DFT results

With HSE06 on r2SCAN geometries, we obtain for substitutional Ag on the Si site at the interstitial-type Frank partial dislocation in Si in Fd-3m, no. 227 (Burgers vector 1/3⟨111⟩, line along ⟨110⟩, fault plane (111), core structure: 5/7 ring, with every atom fourfold, one defect per 15.4 Å of line) (remark: not checked against measurements) a most stable charge state at the dislocation core with the Fermi level at mid-gap of -1 e, a most stable charge state in the bulk with the Fermi level at mid-gap of 0.00 e, a charge transition level ε(+1/0) in the bulk, relative to the VBM of 0.16 eV, a charge transition level ε(0/-1) in the bulk, relative to the VBM of 0.78 eV and a charge transition level ε(-1/-2) in the bulk, relative to the VBM of 1.13 eV. Calculations on an extra Rh atom in amorphous Si4O5N2 (Fermi level at mid-gap) with DFT-r2SCAN (remark: not checked against measurements; a learned potential made the glass; no lower charge was tried) yield a minimum-energy charge state q of 0.00 e. With HSE06 on r2SCAN geometries, we obtain for Mo on Si's site at the threading edge (a-type) dislocation in SiC in P63mc (4H polytype, Burgers vector 1/3⟨11-20⟩, line along [0001], glide plane (1-100), lowest core structure found, one defect per 10.1 Å of line) (remark: not checked against measurements) a most stable charge state at the dislocation core with the Fermi level at mid-gap of 0.00 e, a most stable charge state in the bulk with the Fermi level at mid-gap of 0.00 e, a (0/-1) transition level above the bulk valence band maximum for the defect at the dislocation core of 1.59 eV, a charge transition level ε(+2/+1) in the bulk, relative to the VBM of 0.53 eV, a charge transition level ε(+1/0) in the bulk, relative to the VBM of 1.18 eV and a charge transition level ε(0/-1) in the bulk, relative to the VBM of 3.06 eV. With HSE06 on r2SCAN geometries, we obtain for Cd substituting for Ga at the Sb core of a 30° Shockley partial in GaSb in F-43m, no. 216 (Burgers vector 1/6⟨112⟩, line along ⟨110⟩, glide plane (111), core structure: glide set, with its core atoms paired along the line, one defect per 17.3 Å of line) (remark: not checked against measurements; an electronic state is unsure) a most stable charge state at the dislocation core with the Fermi level at mid-gap of -1 e and a most stable charge state in the bulk with the Fermi level at mid-gap of -1 e.